DFT results

Crystal	Symmetry	Case	Theory	Remark	Surface energy [J/m²]
ZrIr6Al5	Cmmm, no. 65	(010) surface plane, 6.3 Å slab	SCAN+rVV10	doubtful: it includes the strain energy of another functional's geometry	2.95